First-principles data

Fe$_{3}$C$_{2}$ (I4/mmm) | DFT (PBE) | theoretical band-gap energy: 0.0 eV